## Si6As in Pnma
r2SCAN meta-GGA results
mean atomic volume: 20 A^3/atom

## Ru2Si in I4/mmm
r2SCAN meta-GGA results
mean atomic volume: 13 A^3/atom

## tetragonal YMg4Nb3 in P4/mmm
r2SCAN meta-GGA results
mean atomic volume: 22 A^3/atom

## CaV2O6 in Pmn21
HSE06 hybrid DFT results
mean atomic volume: 13 A^3/atom

## orthorhombic Zn3Ru8Te19 in Cmc2_1
r2SCAN+rVV10 results
mean atomic volume: 23 A^3/atom

## NiCrO2 in P21/m
r2SCAN meta-GGA results
mean atomic volume: 11 A^3/atom

## FeAlN2 in Pna21
r2SCAN meta-GGA results
mean atomic volume: 11 A^3/atom

## trigonal MgZn2P2 in P-3m1
r2SCAN meta-GGA results
mean atomic volume: 17 A^3/atom

## rhombohedral Y4As3 in R-3m
optB86b-vdW results
mean atomic volume: 26 A^3/atom

## tetragonal Li2HgSiO4 in I-42m
r2SCAN meta-GGA results
mean atomic volume: 11 A^3/atom

## LiLuPt2Be8 in R3m
r2SCAN meta-GGA results
mean atomic volume: 11 A^3/atom

## tetragonal sodium holmium fluoride in I4/mcm
r2SCAN0 results
mean atomic volume: 13 A^3/atom